First-principles data

* MgFeNpO6 (P-31c): r²SCAN+U mean Bader charge (Mg) 1.76 e, mean Bader charge (Fe) 2.00 e, mean Bader charge (Np) 2.92 e, mean Bader charge (O) -1.11 e
* Mo$_3$Cu$_2$YbO$_{12}$ (P2$_1$/m, no. 11): r²SCAN+U mean Bader charge (Yb) 2.16 e, mean Bader charge (Cu) 1.16 e, mean Bader charge (Mo) 2.78 e, mean Bader charge (O) -1.07 e
* AuY$_4$C$_2$S (P-6m2, no. 187): r²SCAN mean Bader charge (Y) 1.82 e, mean Bader charge (Au) -1.21 e, mean Bader charge (C) -2.29 e, mean Bader charge (S) -1.48 e
* Sn$_2$Co$_4$CaGe$_4$ (I-42m, no. 121): r²SCAN mean Bader charge (Ca) 1.37 e, mean Bader charge (Co) -0.35 e, mean Bader charge (Sn) 0.29 e, mean Bader charge (Ge) -0.14 e
* Al$_3$Ir$_2$NiZrSc$_2$ (Amm2, no. 38): r²SCAN mean Bader charge (Sc) 1.60 e, mean Bader charge (Zr) 1.64 e, mean Bader charge (Ni) -3.09 e, mean Bader charge (Ir) -2.94 e, mean Bader charge (Al) 1.38 e
* Ni3GaAl2 (P4/mmm): r²SCAN mean Bader charge (Ni) -1.35 e, mean Bader charge (Ga) 0.28 e, mean Bader charge (Al) 1.88 e
* ZnSrO$_2$ (I-42d, no. 122): r²SCAN mean Bader charge (Sr) 1.56 e, mean Bader charge (Zn) 1.22 e, mean Bader charge (O) -1.39 e
* AgMgSr$_6$ (I4/mmm, no. 139): r²SCAN mean Bader charge (Sr) 0.57 e, mean Bader charge (Mg) -1.62 e, mean Bader charge (Ag) -1.79 e
* NaSnCO$_7$P (P2$_1$/m, no. 11): r²SCAN mean Bader charge (Na) 0.91 e, mean Bader charge (Sn) 2.70 e, mean Bader charge (C) 2.31 e, mean Bader charge (P) 3.91 e, mean Bader charge (O) -1.40 e
* Hf$_2$CsBr$_9$ (P2/c, no. 13): r²SCAN+rVV10 mean Bader charge (Cs) 0.87 e, mean Bader charge (Hf) 2.29 e, mean Bader charge (Br) -0.61 e
* ThKCsBr$_6$ (P-31c, no. 163): r²SCAN+rVV10 mean Bader charge (Cs) 0.87 e, mean Bader charge (K) 0.86 e, mean Bader charge (Th) 2.47 e, mean Bader charge (Br) -0.70 e
* HfAgKSeS$_2$ (P2$_1$/m, no. 11): r²SCAN mean Bader charge (K) 0.84 e, mean Bader charge (Ag) 0.20 e, mean Bader charge (Hf) 2.22 e, mean Bader charge (Se) -0.87 e, mean Bader charge (S) -1.19 e